First-principles data

Calculations on tetragonal Fe<sub>5</sub>B<sub>3</sub> (space group I4/mcm, #140) with r²SCAN yield a minimum principal-axis bare plasma energy ħω_p,min of 4.22 eV and a first (lowest) plasmon energy of 23.34 eV.